Simulation summary

crystal, space group, case, functional, remark, result
NbMoN2, P3m1, -, PBE, -, electronic density of states near the Fermi level (within about 0.4 eV) 0.394 states/eV per atom
Zr3TiNb2N6, Pm, under uniaxial strain of +3% in the [100] direction, PBEsol, -, electronic density of states near the Fermi level (within about 0.4 eV) 0.386 states/eV per atom
TiCd2, P63/mmc, -, LAK, -, electronic density of states near the Fermi level (within about 0.4 eV) 0.530 states/eV per atom; spin polarization around the Fermi energy 5.82 %; max. atomic spin moment m_s 1.168 Bohr magnetons
Nb5N6, P63/mcm, (11-20)-plane biaxial strain: -1%, r2SCAN, doubtful, electronic density of states near the Fermi level (within about 0.4 eV) 0.276 states/eV per atom
YB12, Fm-3m, -, revPBE, doubtful, electronic density of states near the Fermi level (within about 0.4 eV) 0.075 states/eV per atom
RuPtCu2Al8, C222, (001)-plane biaxial strain: -1.5%, PBE, -, electronic density of states near the Fermi level (within about 0.4 eV) 0.415 states/eV per atom
NbHf3O8, P2/m, under uniaxial strain of +1% in the [010] direction, PBE, doubtful, electronic density of states near the Fermi level (within about 0.4 eV) 0.277 states/eV per atom
PbZrCl6, Pmma, -, LDA, doubtful, electronic density of states near the Fermi level (within about 0.4 eV) 0.323 states/eV per atom
Ge2Au2Te5, P-3m1, P-3m1 order with 0% unlike pairs, vdW-DF-cx, -, electronic density of states near the Fermi level (within about 0.4 eV) 0.538 states/eV per atom
MgRuSn4, I4/mcm, -, PBE, doubtful, electronic density of states near the Fermi level (within about 0.4 eV) 0.262 states/eV per atom
Hf2VN3, Immm, spin polarisation off, r2SCAN, -, electronic density of states near the Fermi level (within about 0.4 eV) 0.504 states/eV per atom
Ta4NiAl11, C222, (001)-plane biaxial strain: +2%, LDA, -, electronic density of states near the Fermi level (within about 0.4 eV) 0.387 states/eV per atom; ΔE vs. the undeformed cell 13.09 meV per atom; mean in-plane normal stress in the tension-positive convention 6.768 GPa
Pb2Si4C3Ge3, P3m1, on the lattice of Sn2Si4C3Ge3, PBEsol, -, electronic density of states near the Fermi level (within about 0.4 eV) 0.132 states/eV per atom
Pd9In2Sn, P-3m1, -, PBEsol, doubtful, electronic density of states near the Fermi level (within about 0.4 eV) 0.587 states/eV per atom
TiMo2C3, P-6m2, -, PBE, -, electronic density of states near the Fermi level (within about 0.4 eV) 0.451 states/eV per atom
RuCo2NiSi8, Cm, +6.75% shear strain between [001] and [010], PBEsol, -, electronic density of states near the Fermi level (within about 0.4 eV) 0.352 states/eV per atom; shear stress component 4.387 GPa
Ti2Al3C4, P63/mmc, constrained to the Zr2Al3C4 lattice, PW91, -, electronic density of states near the Fermi level (within about 0.4 eV) 0.189 states/eV per atom
Fe6Co6PtNi, P4mm, (100)-plane biaxial strain: -0.5%, PBE, -, electronic density of states near the Fermi level (within about 0.4 eV) 0.849 states/eV per atom; spin polarization around the Fermi energy -59.49 %; max. atomic spin moment m_s 2.804 Bohr magnetons; ΔE vs. the undeformed cell 0.326 meV per atom; mean in-plane normal stress in the tension-positive convention -0.958 GPa
NbFe6Ge6, P6/mmm, no spin, PBE, doubtful, electronic density of states near the Fermi level (within about 0.4 eV) 1.458 states/eV per atom
MoRuN2, Cmc21, "+2% biaxial strain parallel to (001), zero out-of-plane strain", PBE, -, electronic density of states near the Fermi level (within about 0.4 eV) 0.658 states/eV per atom; ΔE vs. the undeformed cell 11.76 meV per atom; mean in-plane normal stress in the tension-positive convention 8.572 GPa
ReW3Se4Te4, P3m1, -, rVV10, -, electronic density of states near the Fermi level (within about 0.4 eV) 0.302 states/eV per atom; spin polarization around the Fermi energy 14.32 %
HfW2TiO8, Cmm2, (001)-plane biaxial strain: -0.75%, PBE, -, electronic density of states near the Fermi level (within about 0.4 eV) 0.469 states/eV per atom; ΔE vs. the undeformed cell 1.482 meV per atom; mean in-plane normal stress in the tension-positive convention -2.407 GPa
Ge5Sn, P2/m, -, LDA, -, electronic density of states near the Fermi level (within about 0.4 eV) 0.069 states/eV per atom
TiMo2NbS8, P3m1, "uniaxial ε_[1-100] = -3%, ε_⊥ = 0", r2SCAN+rVV10, -, electronic density of states near the Fermi level (within about 0.4 eV) 0.260 states/eV per atom
Bi2Sr2MgCu2O8, I4/mmm, -, LDA, doubtful, electronic density of states near the Fermi level (within about 0.4 eV) 0.174 states/eV per atom
La2YTi3O9, P-3m1, -, vdW-DF, -, electronic density of states near the Fermi level (within about 0.4 eV) 0.440 states/eV per atom
Zr4Ti2NbMoSi8, Cm, "uniaxial ε_[010] = -2.4%, ε_⊥ = 0", PBE, -, electronic density of states near the Fermi level (within about 0.4 eV) 0.474 states/eV per atom; ΔE vs. the undeformed cell 7.952 meV per atom; uniaxial stress σ (positive in tension) -6.492 GPa
TaCo3, R-3m, +2.4% biaxial strain in the (0001) plane, r2SCAN, -, electronic density of states near the Fermi level (within about 0.4 eV) 0.928 states/eV per atom
orthorhombic dinickel silicide, -, -, PBEsol, -, electronic density of states near the Fermi level (within about 0.4 eV) 0.417 states/eV per atom
WTaS4, P-3m1, -, r2SCAN, doubtful, electronic density of states near the Fermi level (within about 0.4 eV) 0.308 states/eV per atom
TaMo3N2, C2/m, -, r2SCAN+rVV10, -, electronic density of states near the Fermi level (within about 0.4 eV) 0.492 states/eV per atom
PdNi3GeSi, Pmma, under 3 GPa, PBE, -, electronic density of states near the Fermi level (within about 0.4 eV) 0.567 states/eV per atom